When monoclinic Cs$_{3}$La$_{3}$TeS$_{5}$ (No. 8) is calculated with TM, the energy of mixing ΔE$_{mix}$ (reference states: CsLaTe$_{2}$ and CsLaS$_{2}$, both in space group R3m) is 13.99 meV atom⁻¹.